DFT results

PBEsol run on Ta6C5 in C2/m, +2% biaxial strain in the (001) plane finished: lowest optical phonon at the zone centre (negative if imaginary) = 115.2 cm⁻¹
MACE-MPA-0 (machine-learned potential) run on antiperovskite La3InO in Pm-3m, at 1.5 GPa finished: lowest optical phonon at the zone centre (negative if imaginary) = 65.08 cm⁻¹
HSE12s run on tantalum monoarsenide (TaAs) in I4_1md finished: lowest optical phonon at the zone centre (negative if imaginary) = 129.6 cm⁻¹
optB88-vdW run on CsCl-type ruthenium monoaluminide, +4.5% shear deformation between [001] and [110] finished: lowest optical phonon at the zone centre (negative if imaginary) = 264.0 cm⁻¹
PBEsol run on yttrium oxide fluoride (YOF) in P2_1/c finished: lowest optical phonon at the zone centre (negative if imaginary) = 62.64 cm⁻¹, mean electronic relative permittivity = 3.295, long-wavelength refractive index (mean over directions) = 1.815 [experimental value: YOF (orthorhombic): refractive index 1.76 (at 589 nm)]
PET-OMAD-S (machine-learned potential) run on Mg4AgAl in I422 finished: lowest optical phonon at the zone centre (negative if imaginary) = 102.1 cm⁻¹
MACE-MPA-0 (machine-learned potential) run on pyrochlore Lu2O7V2 in Fd-3m finished: lowest optical phonon at the zone centre (negative if imaginary) = 45.52 cm⁻¹
PBEsol run on PtPdCd in C2/m, on the lattice of PtPdIn finished: lowest optical phonon at the zone centre (negative if imaginary) = 84.62 cm⁻¹
HSE06 run on CaGa2Sb2O7 in R32 finished: lowest optical phonon at the zone centre (negative if imaginary) = 42.99 cm⁻¹
SevenNet-0 (machine-learned potential) run on FeGeIrRh in F-43m finished: lowest optical phonon at the zone centre (negative if imaginary) = -26.02 cm⁻¹
PBEsol run on AlIr3Pb2 in P4/mmm finished: lowest optical phonon at the zone centre (negative if imaginary) = 15.95 cm⁻¹
PBEsol run on AlInN3Sc in P3m1 finished: lowest optical phonon at the zone centre (negative if imaginary) = 131.4 cm⁻¹, mean electronic relative permittivity = 8.195, long-wavelength refractive index (mean over directions) = 2.863, birefringence (extraordinary less ordinary index) = 0.000
PBEsol run on CaH4O2BrCl in Cm, on the lattice of SrH4O2BrCl finished: lowest optical phonon at the zone centre (negative if imaginary) = 46.97 cm⁻¹
optB88-vdW run on InSn in P4/mmm, at 2 GPa finished: lowest optical phonon at the zone centre (negative if imaginary) = 23.60 cm⁻¹
PET-OMAD-S (machine-learned potential) run on CuGaIrZn in I-4m2 finished: lowest optical phonon at the zone centre (negative if imaginary) = 104.6 cm⁻¹
PBE0 run on Ca2Zr3O8 in C2/m finished: lowest optical phonon at the zone centre (negative if imaginary) = 112.8 cm⁻¹
r2SCAN run on AlAsIn2P2 in I-4m2, biaxial ε∥ = -0.8%, (001) plane finished: lowest optical phonon at the zone centre (negative if imaginary) = 58.61 cm⁻¹, mean lattice thermal conductivity at 300 K = 22.60 W/(m K), lattice thermal conductivity across the c axis at 300 K = 25.81 W/(m K), mean lattice thermal conductivity at 300 K with a single isotope of each element = 22.64 W/(m K)
PBEsol run on AsCsLi2 in R-3m finished: lowest optical phonon at the zone centre (negative if imaginary) = 32.24 cm⁻¹, mean lattice thermal conductivity at 300 K = 1.715 W/(m K), lattice thermal conductivity across the c axis at 300 K = 2.274 W/(m K), lattice thermal conductivity along the c axis at 300 K = 0.597 W/(m K), mean lattice thermal conductivity at 300 K with a single isotope of each element = 1.732 W/(m K)
r2SCAN run on C4Ge3Ti in P3m1 finished: lowest optical phonon at the zone centre (negative if imaginary) = 103.8 cm⁻¹, lattice thermal conductivity across the c axis at 300 K = 142.1 W/(m K), mean lattice thermal conductivity at 300 K with a single isotope of each element = 242.0 W/(m K)
r²SCAN+rVV10 run on Br6Cu2Ru in R-3 finished: lowest optical phonon at the zone centre (negative if imaginary) = -34.99 cm⁻¹
HSE06 run on BiNa2S4Sc in P2/m finished: lowest optical phonon at the zone centre (negative if imaginary) = 73.63 cm⁻¹
HSE06 run on YAuSi in P63mc finished: lowest optical phonon at the zone centre (negative if imaginary) = 72.71 cm⁻¹
r2SCAN run on Li4Cl3Br in Pm-3m, +1.2% biaxial strain in the (001) plane finished: lowest optical phonon at the zone centre (negative if imaginary) = 90.47 cm⁻¹
LDA run on Cu2SnBr6 in R-3, at 8 GPa finished: lowest optical phonon at the zone centre (negative if imaginary) = 57.02 cm⁻¹